1. Mo substituting for Al at the Σ3 (111)[1-10] symmetric tilt grain boundary in CsCl-type NiAl, 7.04 solute atoms per nm²: PBEsol + Landauer transport (remark: the same calculation in r2SCAN missed its lab check on pure metals' clean boundaries; may not be converged) change in specific resistance relative to the clean grain boundary 0.783 fΩ m², Sharvin-corrected specific resistance 1.46 fΩ m², mean reflection coefficient for electrons 61.3 %, G/A (Landauer) 0.4190 ×10¹⁵ S/m²